DFT results

Within BLYP, Pb3SnTi2O9 [Cm] (-0.5% uniaxial strain along [010]) (remark: doubtful: the cell may not be fully relaxed) is found to have a hole effective mass (harmonic mean over directions) of 0.615 m0.
Within PBEsol, Al1 As1 Ga1 P1 [Pm] (-3% uniaxial strain along [010]) is found to have a hole effective mass (harmonic mean over directions) of 0.219 m0, a ΔE vs. the undeformed cell of 7.764 meV per atom and a uniaxial tensile stress (negative in compression) of -3.842 GPa.
B1 Li1 S2 [P3m1] (+2% uniaxial strain along [0001]) was studied in rev-vdW-DF2 (remark: doubtful), where its hole effective mass (harmonic mean over directions) equals 0.859 m0.
Within LAK, Ge1 O8 Si1 Sn2 [R3m] (remark: doubtful) is found to have a hole effective mass (harmonic mean over directions) of 2.834 m0.
Within optB88-vdW, ordered ZnS<sub>0.8</sub>Se<sub>0.2</sub> [I-4m2] is found to have a hole effective mass (harmonic mean over directions) of 0.372 m0.
Within r2SCAN, ordered Mg<sub>0.5</sub>Zn<sub>0.5</sub>O [C2/m] (on the lattice of MgMnO2) is found to have a hole effective mass (harmonic mean over directions) of 1.182 m0.
Within PBE, O6 Pb1 Sr1 Ti2 [P4/mmm] is found to have a hole effective mass (harmonic mean over directions) of 0.506 m0.
Ge1 Li2 S4 Sr1 [I-42m] (-0.8% biaxial strain in the (001) plane) was studied in PBE, where its hole effective mass (harmonic mean over directions) equals 0.770 m0.
LuYO3 [P3m1] was studied in PBE, where its hole effective mass (harmonic mean over directions) equals 0.877 m0, its arithmetic mean of the Voigt and Reuss shear moduli equals 41.64 GPa, its Hill-averaged Young's modulus equals 114.2 GPa, its elastic tensor component C<sub>11</sub> equals 252.5 GPa and its elastic tensor component C<sub>12</sub> equals 144.1 GPa.
Ge1 Hf3 O8 [Pmmm] was studied in r2SCAN+rVV10, where its hole effective mass (harmonic mean over directions) equals 1.982 m0.
ordered Si<sub>0.5</sub>Ge<sub>0.5</sub> [P3m1] was studied in PBEsol, where its hole effective mass (harmonic mean over directions) equals 0.141 m0.
Within PBEsol, Cd1 F3 H1 Mg1 [Cmcm] (+1% biaxial strain in the (001) plane) (remark: doubtful) is found to have a hole effective mass (harmonic mean over directions) of 2.563 m0.